DFT results

| crystal | symmetry | case | theory | remark | result |
|---|---|---|---|---|---|
| the gas-phase dissociative electron attachment e⁻ + BH3(OH2) → BH2(OH2)⁻ (as loosely held pieces) + H | - | - | B2GP-PLYP-D3(BJ)//ωB97X-D3(BJ) | not checked against measurements | thermodynamic threshold (T = 0 K) 0.76 eV |
| a-InGaZnO4 (low density, 5.53 g/cc) | - | Zn atom (bonded to 4 O; 3.24 Å from the defect) at an O vacancy holding one H (charge +1; as H on metal; the missing O was bonded to 1 In, 1 Ga and 1 Zn; nearest metals Zn at 1.9 Å, In at 2.1 Å, Ga at 2.7 Å, Zn at 3.4 Å and Zn at 3.4 Å) | DFT-r2SCAN | not checked against measurements; a learned potential made the glass; includes a lasting rearrangement of the glass; without the cell's charged background, about 0.2 eV higher per unit of positive charge; with the core hole its sign may differ | initial-state ΔBE(Zn 1s) vs. the Zn mean in the defect-free film 0.26 eV; ΔE_B(Zn 1s, initial state) with respect to the same site in the defect-free cell 0.13 eV |
| polar orthorhombic (Pca21) HfO2 | - | (111) film at -1% biaxial strain | HSE06 on r²SCAN+rVV10 geometries | not checked against measurements | calculated band gap E_g 6.2 eV |
| an extra F atom in amorphous TiSi | - | in one cell, at the highest saddle of the easiest endless path, with nearby atoms Ti 2.10, Ti 2.12, Ti 2.19, Si 2.28 Å away, without zero-point energy | DFT-r2SCAN | not checked against measurements; for H in metallic glasses such barriers are mostly above the measured ones; a learned potential made the glass | activation energy of permeability (per atom, from F2 gas) -1.21 eV |
| clean Cu(111) surface | - | Mg atom (in C5H5Mg; bonded to 5 C, and to 3 Cu of the surface) of reacted MgCp2 (split into C5H5Mg (on Cu) and C5H5 (on Cu)), coverage 1.14 per nm² | r²SCAN ΔSCF on r²SCAN+rVV10 geometries | not checked against measurements; other products may be lower | core-level Mg 2p3/2 binding-energy shift (relative to Mg bonded to 10 C in gaseous MgCp2, after adding the adsorbate-free surface's work function) -1.88 eV; initial-state part of the Mg 2p3/2 shift (relative to Mg bonded to 10 C in gaseous MgCp2, after adding the adsorbate-free surface's work function) 0.70 eV; final-state (screening) part of the Mg 2p3/2 shift (relative to Mg bonded to 10 C in gaseous MgCp2, after adding the adsorbate-free surface's work function) -2.58 eV |
| (11-20) face of alpha-AlF3 | - | reaction Al(Me2amd)* + 2 F* → Al vacancy + AlF2(Me2amd)(g) (Me2amd = N,N'-dimethylacetamidinate) at a top Al atom (originally bonded to 5 F), 1.39 nm² cell | HSE06-D3(BJ)//r²SCAN+rVV10 | not checked against measurements | desorption energy of the volatile etch product 4.33 eV |
| freestanding HfO2 membrane with (-111) faces and 6 cation layers, derived from the monoclinic P21/c polymorph | - | bare, doped with 1 Ca for Hf and 1 O vacancy per 44 Å² cell, dopants in the outermost cation layer | r²SCAN+rVV10 | not checked against measurements; the k-mesh can miss a band edge | ionization energy of the surface near the dopants 5.93 eV; ionization energy at the surface far from the dopants 6.84 eV; electron affinity of the surface near the dopants 1.75 eV; electron affinity of the far surface 2.66 eV; calculated band gap E_g (counting any surface states) 4.2 eV |
| amorphous In-Ga-O with In:Ga = 1:1 | - | Ga atom (bonded to 4 O; 3.16 Å from the defect) at an O vacancy (charge +2; the missing O was bonded to 2 In and 1 Ga; nearest metals In at 2.1 Å, In at 2.7 Å, Ga at 3.0 Å, Ga at 3.1 Å and Ga at 3.2 Å) | HSE06 on r²SCAN geometries | such values missed their lab check; a learned potential made the glass; includes a lasting rearrangement of the glass | C_Q(⁷¹Ga) 13.0 MHz |
| amorphous In-Ga-Zn oxide (In:Ga:Zn = 1:3:2) | - | O atom (bonded to 1 In, 1 Ga and 1 Zn; 2.62 Å from the defect) at an O vacancy (charge +2; the missing O was bonded to 2 In and 2 Zn; nearest metals In at 2.0 Å, In at 2.2 Å, Zn at 2.7 Å, Zn at 3.2 Å and Zn at 3.7 Å) | HSE06 on r²SCAN geometries | such values missed their lab check; a learned potential made the glass | ¹⁷O NMR quadrupolar coupling parameter C_Q 6.16 MHz |
| gallium nitride | - | W substitutional on Ga, in its lowest form at each charge | DD-r²SCAN | not checked against measurements | relaxation volume in charge state +1 with the Fermi level at the valence band maximum 5.3 Å³; relaxation volume of the defect with charge +1, electron chemical potential at the CBM 11.3 Å³; ∂E^f/∂ε_biax, (001) plane, tensile ε > 0, q = +1, E_F = VBM -170 meV/%; dE_f/dε (uniaxial stress ∥ [100], tensile ε > 0, q = +1, E_F = E_VBM) -57 meV/% |
| Cl/Si(001)-(2×1), Cl-covered everywhere but the reaction site | - | reaction Si2H6(g) → SiH3* + SiH3* (dissociative adsorption) at the two atoms of one dimer (bare Si and bare Si), 2.36 nm² cell | rev-vdW-DF2//r²SCAN+rVV10 | not checked against measurements | E_ads before reaction (negative = bound) -0.67 eV; E_rxn (product vs. separated reactants) -2.47 eV |
| [1-100](11-23) STGB of hcp Hf | - | - | RPBE | the same calculation in r2SCAN missed its lab check; the boundary is a wide layer | grain-boundary energy, γ_GB 0.877 J m-2 |
| amorphous SiO2 with 4.1 OH per nm² | - | reaction O-[C5H13O2Si]* + MoO2Cl2 → O-MoOCl2(O[C5H13O2Si])* at a full inhibitor layer of trimethoxy(propyl)silane (bound by Si(nPr)(OMe)3 + H* → SiC5H13O2* + CH4O; 2.8 per nm²), less one molecule per cell,, 1.45 nm² cell | ωB97M-V//r²SCAN+rVV10 | not checked against measurements; from a constrained structure, not a true saddle; one patch of a glass that a learned potential made; the slab has a lower form; the true top may be higher | apparent activation energy relative to the separated reactants 0.39 eV; reaction barrier from the adsorbed state 1.24 eV |
| clean W(110) surface | - | Si atom (in C3H9Si; bonded to 3 C, and to 3 W of the surface) of reacted SiMe3Cl (split into C3H9Si (on W) and Cl (on W)), coverage 0.88 per nm² | r²SCAN ΔSCF on r²SCAN+rVV10 geometries | its lab check passed, but had no case like this; other products may be lower | Si 2p3/2 core-electron binding energy (CEBE) from E_F on a scale anchored to one measured line 99.86 eV |
| the reaction MoO2Br2* → MoOBr2* + O* on Mo(110) precovered with 6.2 O per nm² | - | 1.12 nm² cell | harmonic transition-state theory on r²SCAN+rVV10//rev-vdW-DF2 | the same calculation in rev-vdW-DF2 missed its lab check on clean surfaces' barriers; the layer rearranges into a higher form than its reference, and a lower one may exist; it may split as it lands; may be too fast, as any rise to the separated fragments isn't counted | log10 k_f(200 °C) in s⁻¹ 6.4; log10 k_f(300 °C) in s⁻¹ 7.5; log10 k_f(400 °C) in s⁻¹ 8.3 |
| zirconium nitride | Fm-3m | random substitution of nitrogen by carbon, 2.9 per 100 lattice sites, or 6% of the N sites, atoms at rest, averaged over directions | r²SCAN + Kubo-Greenwood on PBEsol geometries | not checked against measurements | electrical resistivity in the T → 0 limit 2.0 uOhm cm; residual resistivity per unit defect concentration 0.69 μΩ cm per % of sites |
| the aqueous cleavage of the In-O bond of In(OH)2(H2O)-OSi(OH)3 (a cluster model of a silicate of In) by acid hydrolysis with H3O⁺ | - | 3 further explicit waters, etchant at 1 mol/L, hydrolysis | PBE0-D3(BJ)/SMD//B3LYP-D4 | this method missed its lab check; the metal has fewer neighbors than in many solids, so may react far more easily than its film; the metal may hold too few waters; ωB97M-V's barriers on metals are below measured ones; forms with a further bridge, which can be much lower, were left out | maximum Gibbs energy rise from the reactants or any minimum to a later transition state at 25 °C 36.7 kJ mol⁻¹; lg(k/s⁻¹) per bond from Eyring theory at 25 °C and c(etchant) = 1 mol/L 6.4 |
| breaking of the Ti-O bond in a cluster model of TiO2, TiF3-OTi(OH)3, on reaction with OH⁻ in the aqueous phase | - | 3 further explicit waters, etchant at 1 mol/L, hydrolysis | r²SCAN-D4/SMD//B3LYP-D4 | this method missed its lab check; the metal has fewer neighbors than in many solids, so may react far more easily than its film; the metal may hold too few waters; ωB97M-V's barriers on metals are below measured ones; forms with a further bridge, which can be much lower, were left out | maximum Gibbs energy rise from the reactants or any minimum to a later transition state at 25 °C 43.5 kJ mol⁻¹; lg(k/s⁻¹) per bond from Eyring theory at 25 °C and c(etchant) = 1 mol/L 5.2 |
| corundum (alumina) | - | La substitutional on Al, charge +2, spin 1, about C1 symmetry, nucleus: Al with 6 O at 1.84 to 1.98 Å, 1.88 Å from the atom with the most spin | r²SCAN on HSE06 geometries | - | spin density integrated over the atom's Voronoi cell -0.005 electrons |
| conversion of adsorbed CHNC(CH3)NC and adsorbed oxygen into adsorbed CNC(CH3)NC and adsorbed OH on Ru(0001) | - | - | harmonic transition-state theory on rev-vdW-DF2 | this method missed its lab check on barriers | base-10 logarithm of the per-site forward rate constant in s⁻¹ at 200 °C and unit coverages -2.9; base-10 logarithm of the per-site forward rate constant in s⁻¹ at 300 °C and unit coverages -0.1; base-10 logarithm of the per-site forward rate constant in s⁻¹ at 400 °C and unit coverages 1.9; log₁₀(k_−1/s⁻¹), reverse step, per site with θ = 1 for each reacting adsorbate, T = 300 °C 2.7 |
| the gas-phase dissociation IrH(PF3)3⁺ → Ir(PF3)3⁺ + H | - | - | ωB97M-V//ωB97X-D3(BJ) | not checked against measurements | ΔE of dissociation at 0 K 2.70 eV |
| manganese impurity at the CSL Σ3 (112)[1-10] symmetric tilt boundary in face-centred cubic iridium | - | substituting on the most open Ir site, one solute atom per 0.72 nm² | DFT-r2SCAN | this method missed its lab check | energy change on moving the solute from a substitutional site in bulk Ir to the segregation site 0.06 eV |
| SiGe (F-43m) with Sb replacing 3.12% of the Ge atoms (7.3×10²⁰ cm⁻³) | - | ordered alloy, periodic array of neutral dopants, at the undoped r2SCAN lattice, no spin-orbit coupling | LAK on r²SCAN geometries | not checked against measurements | E_F relative to the CB edge 0.220 eV |
| solid InF3 | R-3c | etch reaction InF3(s) + CH4(g) → InF2(CH3)(g) + HF(g) | RPBE//r²SCAN+rVV10 | only r2SCAN+rVV10 has a lab check's verdict | energy change of the overall reaction per etched atom 2.34 eV |
| ionizing collision of an electron with a free CdF molecule yielding Cd + F⁺ + 2e | - | - | B2GP-PLYP-D3(BJ)//ωB97X-D3(BJ) | not checked against measurements | thermodynamic threshold (T = 0 K) 19.83 eV |
| surface step SiF(ads) → F(ads) + Si(ads) on NbSi2(10-12) with Si termination | - | - | r²SCAN+rVV10//rev-vdW-DF2 | not checked against measurements | energy of reaction with all species adsorbed separately 0.28 eV |
| beta-Ga2O3 | C2/m | Ge on Ga's site next to a vacancy of Ga, charge 0, spin 1, on the Ga site with 4 O at a mean 1.84 Å and the Ga site with 4 O at a mean 1.84 Å, about C2h symmetry, nucleus: Ge with 6 O at 1.90 to 1.93 Å, part of the defect, 3.72 Å from the atom with the most spin | PBEsol on HSE06 geometries | - | ⁷³Ge quadrupolar coupling constant -12.7 MHz; spin density integrated over the atom's Voronoi cell -0.001 electrons |
| SnO2 (P42/mnm) heavily doped with Ge to 1.1×10²¹ cm⁻³ (4.17% substitution of Sn) | - | periodic array of neutral dopants, at the undoped r2SCAN lattice, no spin-orbit coupling | LAK on r²SCAN geometries | the same calculation in HSE06 missed its lab check | calculated doped-minus-undoped band gap difference using the host-like band edges -0.145 eV |
| CH3CH(CH3)OH(ads) → CH3CH(CH2)OH(ads) + H(ads) on Rh(111) at a PF3 precoverage of 3.0 nm⁻² | - | 1.01 nm² cell | rev-vdW-DF2 | - | length of the breaking C-H bond in the transition state 1.52 Å; rigid-slab imaginary frequency at the first-order saddle point, given as a positive number 923 cm^-1; total net Bader charge of the adsorbed species in the TS geometry 0.12 e; ZPE correction to E_a,fwd -0.14 eV |
| gaseous c-C4H3F5⁺ | - | doublet, cation of: 1,1,2,2,3-pentafluorocyclobutane | ωB97X-D3(BJ) | - | shortest C–F bond length 1.283 Å; longest C-F bond 1.352 Å; shortest C–C bond distance 1.506 Å; d(C-H) 1.093 Å |
| AlN(0001) with 0.75 ML NH2 and 0.25 ML NH3 together capping every top Al atom | - | surface N atom (bonded to 3 H and Al; accepting an H bond from N, donating an H bond to F, donating 2 H bonds to N; level with the adsorbate-free surface's top heavy atom) beside reacted HF (split into F (on Al) and H (on N)), coverage 1.00 per nm² | HSE06 ΔSCF on r²SCAN+rVV10 geometries | its lab check passed, but had no case like this; the slab has an unscreened polarization field; the slab's own field lowers the top's lines by roughly 0.55 eV against the substrate's; other products may be lower | N 1s binding energy (referenced to the vacuum level of the adsorbate-free surface, calibrated to one measured line) 404.12 eV; E_B(N 1s) − E_B(substrate N 1s) 3.36 eV |
| HZO | Pc | complex formed by the H interstitial and an Y substitutional on Hf, polar orthorhombic phase, Hf and Zr in alternate (001) planes, charge -2, C1 symmetry, local vibrational mode: the 2nd highest of 3 | HSE06 at r²SCAN's lattice | - | harmonic vibrational wavenumber 1206 cm^-1 |